With r2SCAN, we obtain for the (210) surface of InAlN2 in Pna2_1 a surface energy per unit area of 1.90 J m⁻².